Task: estimate the ωB97M-V/SMD//B3LYP-D4 result for the aqueous cleavage of the Si-O bond of Si(OH)3-OGe(OH)3 (a cluster model of SiGe's oxide) by two HF (3 additional explicit water molecules, 1 M preassociated etchant, associative pathway) (remark: this method missed its lab check; a lower path may exist).
Answer: effective activation Gibbs energy at 25 °C (maximum rise above the lowest preceding minimum, reactants included) 51.0 kJ/mol and log10(k_Eyring/s⁻¹) per bond at 25 °C with 1 mol/L pre-associated etchant 3.9

Q: What does ωB97M-V/SMD//B3LYP-D4 give for the Si–Si oxidation reaction between the HO₂⁻ anion and the Si(SiH₃)(OH)₂–SiH₃ molecular cluster model of silicon in water (1 extra explicit H2O, 1 M etchant, multistep oxidation) (remark: this method missed its lab check; rough, as its top isn't a saddle; with so few waters the barrier may be far off)?
A: The effective activation Gibbs energy at 25 °C (maximum rise above the lowest preceding minimum, reactants included) is 22.6 kJ/mol and the log10 of the Eyring rate constant per bond (s⁻¹) at 25 °C and 1 M etchant is 8.8.

Q: What does PBE0-D3(BJ)/SMD//B3LYP-D4 give for the aqueous oxidation of the Si-Sn bond of SiH2(OH)-SnH3 (a cluster model of SiGeSn) by H2O2 (3 further explicit waters, etchant at 1 mol/L, an alternative to the lowest path found, multistep oxidation) (remark: this method missed its lab check)?
A: The effective activation Gibbs energy at 25 °C (maximum rise above the lowest preceding minimum, reactants included) is 73.6 kJ/mol.

Q: What does r2SCAN-D4/SMD//B3LYP-D4 give for the breaking of the Si-C bond by H2O attack on Si(OH)₃-CH₃ (a molecular model of low-k organosilicate) in aqueous media (dissociative pathway, +6 explicit H2O, plain water) (remark: this method missed its lab check)?
A: The effective activation Gibbs energy at 25 °C (maximum rise above the lowest preceding minimum, reactants included) is 168.3 kJ/mol and the log10(k_Eyring/s⁻¹) per bond at 25 °C in pure water is -16.7.

Q: What does PBE0-D3(BJ)/SMD//B3LYP-D4 give for the aqueous oxidation of the Ge-Si bond of Ge(OH)-Si at a corner of a ten-atom cage cut from silicon and capped with H, as on a (111) face, with Si elsewhere (a cluster model of SiGe) by H2O2 (3 further explicit waters, etchant at 1 mol/L, multistep oxidation) (remark: this method missed its lab check; ωB97M-V's barriers for Ge and SiGe are far above those from measured etch rates)?
A: The effective activation Gibbs energy at 25 °C (maximum rise above the lowest preceding minimum, reactants included) is 85.7 kJ/mol and the log10 of the Eyring rate constant per bond (s⁻¹) at 25 °C and 1 M etchant is -2.2.

Q: What does ωB97M-V/SMD//B3LYP-D4 give for the oxidation of the Ge–Si bond in the SiGe cluster model Ge(OH)₃-SiH₃ by H₂SO₅ in aqueous solution (stepwise oxidation mechanism, with 3 additional explicit waters, etchant as a preformed complex at 1 M) (remark: this method missed its lab check; ωB97M-V's barriers for Ge and SiGe are far above those from measured etch rates)?
A: The effective activation Gibbs energy at 25 °C (maximum rise above the lowest preceding minimum, reactants included) is 70.1 kJ/mol and the log10(k_Eyring/s⁻¹) per bond at 25 °C with 1 mol/L pre-associated etchant is 0.5.

Q: What does ωB97M-V/C-PCM//B3LYP-D4 give for HF-induced splitting of MoO₂(OH)-OMoO₂OH (MoO₃ model cluster) at its Mo–O bond with H₃O⁺ as co-reactant under aqueous conditions (3 additional explicit water molecules, 1 M pre-associated etchant, alternative to the lowest pathway found, incoming group binds to the metal first) (remark: this method missed its lab check; the metal has fewer neighbors than in many solids, so may react far more easily than its film; the metal may hold too few waters; ωB97M-V's barriers on metals are below measured ones; forms with a further bridge, which can be much lower, were left out)?
A: The effective activation Gibbs energy at 25 °C (maximum rise above the lowest preceding minimum, reactants included) is 42.3 kJ/mol.

Task: estimate the r2SCAN-D4/SMD//B3LYP-D4 result for aqueous-phase scission of the Si-N linkage of the cluster SiF₃-N(SiH₃)₂ (model for Si3N4) by H₂O₂, keeping the O-O bond of H₂O₂ unbroken (1 M etchant, 3 more waters treated explicitly, associative channel, distinct from the lowest-lying path found) (remark: this method missed its lab check; ωB97M-V's Si-N barriers are far below those from measured etch rates).
Answer: effective activation Gibbs energy at 25 °C (maximum rise above the lowest preceding minimum, reactants included) 41.1 kJ/mol

Q: What does r2SCAN-D4/SMD//B3LYP-D4 give for the aqueous oxidation of the Ge-H bond of GeH3-H by peracetic acid with HF (3 additional explicit water molecules, 1 M preassociated etchant, single-step oxidation) (remark: this method missed its lab check; B3LYP-D4 and ωB97M-V disagree, so the saddle may be misplaced; ωB97M-V's barriers for Ge and SiGe are far above those from measured etch rates)?
A: The effective activation Gibbs energy at 25 °C (maximum rise above the lowest preceding minimum, reactants included) is 70.3 kJ/mol and the log10(k_Eyring/s⁻¹) per bond at 25 °C with 1 mol/L pre-associated etchant is 0.5.

Q: What does r2SCAN-D4/SMD//B3LYP-D4 give for the aqueous cleavage of the Si-N bond of SiF3-NHSiH3 (a cluster model of silicon nitride) by HF2⁻ (4 further explicit waters, etchant at 1 mol/L, associative path) (remark: this method missed its lab check; ωB97M-V's Si-N barriers are far below those from measured etch rates)?
A: The effective activation Gibbs energy at 25 °C (maximum rise above the lowest preceding minimum, reactants included) is 27.8 kJ/mol and the log10 of the Eyring rate constant per bond (s⁻¹) at 25 °C and 1 M etchant is 7.9.

Q: What does ωB97M-V/SMD//B3LYP-D4 give for the aqueous cleavage of the Si-Ge bond of SiH2(GeH3)-GeH3 (a cluster model of SiGe) by NH2O⁻ (3 further explicit waters, etchant at 1 mol/L, associative path) (remark: this method missed its lab check; ωB97M-V's barriers for Ge and SiGe are far above those from measured etch rates)?
A: The effective activation Gibbs energy at 25 °C (maximum rise above the lowest preceding minimum, reactants included) is 33.2 kJ/mol, the log10 of the Eyring rate constant per bond (s⁻¹) at 25 °C and 1 M etchant is 7.0 and the log_10 of the per-bond second-order Eyring rate constant (M⁻¹ s⁻¹) at 25 °C in the dilute limit is 7.0.

Task: estimate the ωB97M-V/SMD//B3LYP-D4 result for Mo–O bond cleavage in MoO₂(OH)-OMoO₂OH (a cluster model of MoO₃) by Cl⁻ in aqueous solution (3 extra explicit H2O, [etchant] = 1 M, incoming ligand coordinates to the metal first) (remark: this method missed its lab check; the vibrations don't confirm a saddle; the metal has fewer neighbors than in many solids, so may react far more easily than its film; the metal may hold too few waters; ωB97M-V's barriers on metals are below measured ones; forms with a further bridge, which can be much lower, were left out).
Answer: effective activation Gibbs energy at 25 °C (maximum rise above the lowest preceding minimum, reactants included) 41.8 kJ/mol and log10 of the Eyring rate constant per bond (s⁻¹) at 25 °C and 1 M etchant 5.5

Q: What does ωB97M-V/C-PCM//B3LYP-D4 give for the cleavage of the Si–N bond of the silicon nitride cluster model SiF₃-N(SiH₃)₂ by H₃PO₄ in aqueous solution (2 added explicit waters, c(etchant) = 1 mol/L, along the associative path) (remark: this method missed its lab check; ωB97M-V's Si-N barriers are far below those from measured etch rates)?
A: The effective activation Gibbs energy at 25 °C (maximum rise above the lowest preceding minimum, reactants included) is 37.1 kJ/mol and the log10 of the Eyring rate constant per bond (s⁻¹) at 25 °C and 1 M etchant is 6.3.

Task: estimate the PBE0-D3(BJ)/SMD//B3LYP-D4 result for the aqueous cleavage of the Si-O bond of Si(C(CH3)3)(CH3)2-OSiH3 (a cluster model of a silylated oxide or low-k film) by H3PO4 (direct mechanism with no adduct intermediate, 3 additional explicit waters, etchant concentration 1 mol/L) (remark: this method missed its lab check).
Answer: effective activation Gibbs energy at 25 °C (maximum rise above the lowest preceding minimum, reactants included) 134.0 kJ/mol and log10 of the Eyring rate constant per bond (s⁻¹) at 25 °C and 1 M etchant -10.7

Q: What does r2SCAN-D4/SMD//B3LYP-D4 give for Si–Si bond cleavage in the SiGe cluster model SiF₃-Si(SiH₃)₂GeH₃ by OH⁻ in aqueous solution (3 added explicit waters, c(etchant) = 1 mol/L, along the associative path) (remark: this method missed its lab check)?
A: The effective activation Gibbs energy at 25 °C (maximum rise above the lowest preceding minimum, reactants included) is 49.1 kJ/mol and the log10 of the Eyring rate constant per bond (s⁻¹) at 25 °C and 1 M etchant is 4.2.

Q: What does ωB97M-V/SMD//B3LYP-D4 give for aqueous-phase acidic hydrolysis of the silicon–nitrogen bond by H₃O⁺ in silicon nitride modeled as the Si(NH₂)₂(OH)-NHSiH₃ cluster (1 more explicit water molecule(s), etchant 1 M, non-lowest associative channel) (remark: this method missed its lab check; with so few waters the barrier may be far off; ωB97M-V's Si-N barriers are far below those from measured etch rates)?
A: The effective activation Gibbs energy at 25 °C (maximum rise above the lowest preceding minimum, reactants included) is 104.5 kJ/mol.

Q: What does ωB97M-V/SMD//B3LYP-D4 give for the etch reaction in which H₂SO₄ in water breaks the Zn-O bond of Zn(OH)(H₂O)₂-OZn(OH)(H₂O)₂ (a cluster mimicking IGZO, ITO or another oxide of In, Ga, Zn or Sn) (via initial addition of the incoming ligand to the metal, 1 M etchant as a preformed complex, 3 added explicit waters) (remark: this method missed its lab check; the metal has fewer neighbors than in many solids, so may react far more easily than its film; the metal may hold too few waters; ωB97M-V's barriers on metals are below measured ones; forms with a further bridge, which can be much lower, were left out)?
A: The effective activation Gibbs energy at 25 °C (maximum rise above the lowest preceding minimum, reactants included) is 32.8 kJ/mol and the log10(k_Eyring/s⁻¹) per bond at 25 °C with 1 mol/L pre-associated etchant is 7.0.

Q: What does r2SCAN-D4/SMD//B3LYP-D4 give for the aqueous cleavage of the Sc-N bond of ScF2(H2O)-NHSc(OH)2(H2O) (a cluster model of ScN) by HCl (3 further explicit waters, etchant at 1 mol/L, its parts already together, a path on which the metal first binds the new group) (remark: this method missed its lab check; the metal has fewer neighbors than in many solids, so may react far more easily than its film; the metal may hold too few waters; ωB97M-V's barriers on metals are below measured ones; forms with a further bridge, which can be much lower, were left out)?
A: The effective activation Gibbs energy at 25 °C (maximum rise above the lowest preceding minimum, reactants included) is 46.7 kJ/mol and the log10(k_Eyring/s⁻¹) per bond at 25 °C with 1 mol/L pre-associated etchant is 4.6.

Q: What does PBE0-D3(BJ)/SMD//B3LYP-D4 give for the Ge(GeH₃)(OH)₂-H + H₂O₂ reaction (Ge–H oxidation, aqueous, Ge cluster model) (3 more waters included explicitly, 1 mol dm⁻³ etchant, oxidation proceeds stepwise) (remark: this method missed its lab check; ωB97M-V's barriers for Ge and SiGe are far above those from measured etch rates)?
A: The effective activation Gibbs energy at 25 °C (maximum rise above the lowest preceding minimum, reactants included) is 132.6 kJ/mol and the log10 of the Eyring rate constant per bond (s⁻¹) at 25 °C and 1 M etchant is -10.4.

Task: estimate the ωB97M-V/C-PCM//B3LYP-D4 result for borosilicate glass B-O scission by HF₂⁻ (aqueous, cluster model B(OH)₂-OSi(OH)₃) (4 added explicit waters, c(etchant) = 1 mol/L, along the associative path) (remark: this method missed its lab check).
Answer: effective activation Gibbs energy at 25 °C (maximum rise above the lowest preceding minimum, reactants included) 40.2 kJ/mol and log10 of the Eyring rate constant per bond (s⁻¹) at 25 °C and 1 M etchant 5.8

Task: estimate the r2SCAN-D4/SMD//B3LYP-D4 result for the aqueous reaction of the HF₂⁻ ion with HfF₃-NH₂ (a model cluster for the oxidised surface of hafnium nitride) that breaks the Hf–N bond (3 extra explicit H2O, [etchant] = 1 M, incoming ligand coordinates to the metal first) (remark: this method missed its lab check; the metal has fewer neighbors than in many solids, so may react far more easily than its film; the metal may hold too few waters; ωB97M-V's barriers on metals are below measured ones).
Answer: effective activation Gibbs energy at 25 °C (maximum rise above the lowest preceding minimum, reactants included) 44.6 kJ/mol and log10 of the Eyring rate constant per bond (s⁻¹) at 25 °C and 1 M etchant 5.0

Q: What does r2SCAN-D4/SMD//B3LYP-D4 give for silicon nitride Si-N scission by OH⁻ with N(CH₃)₄⁺ (aqueous, cluster model Si(NH₂)(OH)₂-NHSiH₃) (with 3 extra waters treated explicitly, 1 mol L⁻¹ preassembled etchant, via an associative path other than the lowest path identified) (remark: this method missed its lab check; ωB97M-V's Si-N barriers are far below those from measured etch rates)?
A: The effective activation Gibbs energy at 25 °C (maximum rise above the lowest preceding minimum, reactants included) is 54.5 kJ/mol.

Q: What does ωB97M-V/SMD//B3LYP-D4 give for Ge–Ge bond cleavage by water in the Ge cluster model Ge(GeH₃)(OH)F-GeH₃ in the aqueous phase (extra explicit H2O: 3, medium: pure water, mechanism: associative) (remark: this method missed its lab check; ωB97M-V's barriers for Ge and SiGe are far above those from measured etch rates)?
A: The effective activation Gibbs energy at 25 °C (maximum rise above the lowest preceding minimum, reactants included) is 138.0 kJ/mol and the log10(k_Eyring/s⁻¹) per bond at 25 °C in pure water is -11.4.

Task: estimate the LC-ωPBE-D3(BJ)/SMD//B3LYP-D4 result for oxidation of SiH₃-H at its Si-H bond by H₂O₂ with F⁻ ions in aqueous solution (stepwise oxidation mechanism, with 3 additional explicit waters, etchant as a preformed complex at 1 M) (remark: this method missed its lab check).
Answer: effective activation Gibbs energy at 25 °C (maximum rise above the lowest preceding minimum, reactants included) 141.2 kJ/mol and log10(k_Eyring/s⁻¹) per bond at 25 °C with 1 mol/L pre-associated etchant -11.9